Calculated properties

We ran DFT (PBEsol) on a (1 1 0)-oriented surface of CoGaGeRu [F-43m, No. 216] (slab thickness = 8.3 Å) and found that its density of states within about 0.2 eV of the Fermi level is 0.603 states/eV per atom.